Calculated properties

DFT (PBEsol) predicts that Mn_{Pt}^0 (next to 1 Fe, 3 Mn and 8 Ni) in Mn3FePt2Ni6 (space group Pmm2) (24 atoms per supercell, pure elements as reference) has a formation energy of 1.1 eV.

DFT (r2SCAN) predicts that a neutral C interstitial in Zr8CO3 (space group C2/m) (36-atom cell, from the pure elements) has a formation energy of -1.7 eV.

SCAN+rVV10 gives V_{In}^0 (site 2 of 3) in Sc2RhIn8 (space group P4/mmm) (33 atoms per supercell, pure elements as reference) (remark: doubtful: it includes the strain energy of another functional's geometry) a formation energy of 1.0 eV.

BEEF-vdW gives a neutral Cr vacancy (site 1 of 3) in Cr3HfTi2N6 (space group P3m1) (48-atom cell, from the pure elements) (remark: doubtful: it includes the strain energy of another functional's geometry) a formation energy of 0.6 eV.

GAM gives Ge_{I}^0 (next to 1 Ge and 2 Sr) in a sheet of SrGe2I6 (27 atoms per supercell, pure elements as reference) (remark: doubtful: it includes the strain energy of another functional's geometry) a formation energy of 3.9 eV.

PET-OMat-S (machine-learned potential) predicts that Fe_{Pt}^0 (next to 4 Fe and 8 Pt) in Fe4Pt5Ni4 (space group P-1) (26 atoms per supercell, pure elements as reference) has a formation energy of 0.1 eV.

hybrid DFT (HSE06) gives C_{Si}^0 (site 2 of 6) in SnSi6C (space group P3m1) (32 atoms per supercell, pure elements as reference) (remark: doubtful: it includes the strain energy of another functional's geometry) a formation energy of 1.6 eV.

PET-OMat-S (machine-learned potential) predicts that Mg_{i}^0 in Mg2Pb5Se7 (space group P-1) (28 atoms per supercell, pure elements as reference) has a formation energy of 0.5 eV.

SCAN+rVV10 predicts that V_{N}^0 in HfMoN (space group P3m1) (27 atoms per supercell, pure elements as reference) (remark: doubtful: it includes the strain energy of another functional's geometry) has a formation energy of 3.0 eV.

DFT (r2SCAN) predicts that V_{Si}^0 in Y3Rh9Sn3Si2 (space group P-62m) (34 atoms per supercell, pure elements as reference) has a formation energy of 3.2 eV.

hybrid DFT (HSE06) predicts that H_{i}^0 in NbCrPt6 (space group P4/mmm) (32 atoms per supercell, pure elements as reference) (remark: doubtful: it includes the strain energy of another functional's geometry) has a formation energy of 0.4 eV.

hybrid DFT (HSE06) predicts that Au_{i}^0 in Au2Ag (space group I41/amd) (supercell size: 24 atoms, chemical potential limit: Au-rich) (remark: doubtful: it includes the strain energy of another functional's geometry) has a formation energy of 4.4 eV.

SevenNet-0 (machine-learned potential) predicts that V_{Zr}^0 in ScZr2ZnN (space group P4/mmm) (30 atoms per supercell, pure elements as reference) has a formation energy of 1.4 eV.

DFT (r2SCAN) gives V_{Au}^0 (site 2 of 5) in Mg2Au9 (space group P-1) (supercell size: 33 atoms, chemical potential limit: Mg-rich) a formation energy of 0.2 eV.

SCAN predicts that V_{Pb}^0 (site 4 of 4) in Pb4SnSe4Te (space group Cm) (30 atoms per supercell, pure elements as reference) (remark: doubtful: it includes the strain energy of another functional's geometry) has a formation energy of 1.7 eV.

r2SCAN+SOC predicts that Sr_{Sn}^0 (site 2 of 3) in Sr2MgGa3Sn4 (space group P-4m2) (30 atoms per supercell, pure elements as reference) (remark: doubtful: it includes the strain energy of another functional's geometry) has a formation energy of 0.0 eV.

SevenNet-0 (machine-learned potential) predicts that P_{As}^0 in Al4N2PAs (space group R3m) (32 atoms per supercell, pure elements as reference) has a formation energy of -0.7 eV.

DFT (r2SCAN) predicts that V_{P}^0 (site 2 of 3) in Ga6NP5 (space group C222) (24 atoms per supercell, pure elements as reference) has a formation energy of 3.3 eV.

vdW-DF3-opt2 predicts that a neutral La vacancy (next to 6 Se) in La3Se2S (space group P-3m1) (24-atom cell, from the pure elements) (remark: doubtful: it includes the strain energy of another functional's geometry) has a formation energy of 2.0 eV.

r2SCAN+D3(BJ) gives Au_{In}^0 in Au5Ag4In2 (space group Pbam) (44 atoms per supercell, pure elements as reference) a formation energy of 0.3 eV.

optB88-vdW predicts that a neutral In-on-Rh antisite in Y3Rh3In2 (space group P63/mcm) (32-atom cell, from the pure elements) (remark: doubtful: it includes the strain energy of another functional's geometry) has a formation energy of 1.5 eV.

HSE06+D3(BJ) predicts that a neutral Pt-on-Se antisite (site 4 of 6) in Hf4PtSe6Te4 (space group P3m1) (45-atom cell, from the pure elements) (remark: doubtful: it includes the strain energy of another functional's geometry) has a formation energy of 2.3 eV.

DFT (r2SCAN) gives a neutral V-on-Si antisite (next to 2 Hf, 2 Si and 4 Ti) in HfTi2VSi8 (space group P1) (36-atom cell, from the pure elements) a formation energy of 0.9 eV.

PET-OMAD-S (machine-learned potential) gives In_{Bi}^0 in MgInBi (space group Pnma) (24 atoms per supercell, pure elements as reference) a formation energy of 0.4 eV.

r2SCAN+rVV10 gives a neutral Cu interstitial in MgZnCo4S8 (space group F-43m) (28-atom cell, from the pure elements) a formation energy of 1.7 eV.

DFT (r2SCAN) predicts that Se_{i}^0 in ScZrPSe (space group R3m) (52 atoms per supercell, pure elements as reference) has a formation energy of 2.9 eV.

hybrid DFT (HSE06) predicts that W_{Ta}^0 in TaNbW6 (space group Cmmm) (32 atoms per supercell, pure elements as reference) (remark: doubtful: it includes the strain energy of another functional's geometry) has a formation energy of 0.2 eV.

vdW-DF3-opt2 gives V_{N}^0 (site 1 of 3) in In4N3As (space group P3m1) (32 atoms per supercell, pure elements as reference) a formation energy of 1.1 eV.

DFT-LDA predicts that a neutral Zn interstitial in Zn6SSe2Te3 (space group Cm) (24-atom cell, from the pure elements) (remark: doubtful: it includes the strain energy of another functional's geometry) has a formation energy of 1.7 eV.

SevenNet-l3i5 (machine-learned potential) gives a neutral Sb-on-P antisite in In2Ga2PSb3 (space group Amm2) (32-atom cell, from the pure elements) a formation energy of 0.1 eV.

AM05 predicts that V_{Pt}^0 (site 4 of 7) in Pt7PdGe2Si6 (space group Pm) (32 atoms per supercell, pure elements as reference) (remark: doubtful: it includes the strain energy of another functional's geometry) has a formation energy of 2.3 eV.

PET-OMat-S (machine-learned potential) gives V_{Sc}^0 in ScAgSe2 (space group P-421m) (32 atoms per supercell, pure elements as reference) a formation energy of 5.2 eV.